Simulation summary

r2SCAN gives Sn₄Ir₃RhSr₂ in P4̄m2 a product of resistivity and electron mean free path along the least favourable axis of 68.4 ×10⁻¹⁶ Ω m².
r2SCAN+U+rVV10 shifted to the HSE06 gap gives CoNi₂Cl₆ in C2/m a lowest photon energy with direct absorption coefficient α_dir ≥ 1 μm⁻¹ of 4.52 eV, a calculated absorption onset relative to the band gap of 0.34 eV, a lowest photon energy with direct absorption coefficient α_dir ≥ 10 μm⁻¹ of 4.71 eV, a direct optical absorption coefficient α at λ = 589 nm of 0.00 per μm and an ideal solar cell efficiency for a 0.5 μm thick absorber with direct absorption only of 0.0 %.
r2SCAN predicts that ZnNi₄Ti₃ in R3̄m has an average volume per atom of 13 A^3/atom.
r2SCAN+U gives BiMn(BO3)2 in P-1 a pressure derivative of the band gap of -4.0 meV/GPa, a calculated hydrostatic deformation potential of the gap (dE_g/dlnV) of 0.55 eV, a calculated direct-gap volume deformation potential aV of 0.26 eV, a log-log slope of magnetic moment versus volume of 0.28 and a bulk modulus of 139 GPa.
r2SCAN gives ordered RhIn₀.₈Ga₀.₂ in P4/mmm a 11 component of the elastic stiffness tensor in Voigt notation of 275 GPa, a 12 component of the elastic stiffness tensor in Voigt notation of 103 GPa, a 13 component of the elastic stiffness tensor in Voigt notation of 156 GPa, a 33 component of the elastic stiffness tensor in Voigt notation of 220 GPa, a 44 component of the elastic stiffness tensor in Voigt notation of 85.4 GPa and a 66 component of the elastic stiffness tensor in Voigt notation of 76.7 GPa.
r2SCAN gives RbBi3O4I2 in Amm2 an E_form of -1.3 eV per atom.
GW (G0W0@r2SCAN) predicts that pyrite-type MgTe₂ in Pa3̄ has a calculated band-gap energy of 2.2 eV.
r2SCAN gives CaFeSn3 in I4mm a number of electrons in occupied 3d states per Fe atom of 6.9, an occupied Fe 3d band center relative to the Fermi level of -2.25 eV, a number of electrons in occupied 5s states per Sn atom of 1.6, an occupied Sn 5s band center relative to the Fermi level of -7.23 eV, a number of electrons in occupied 5p states per Sn atom of 2.9 and an occupied Sn 5p band center relative to the Fermi level of -2.81 eV.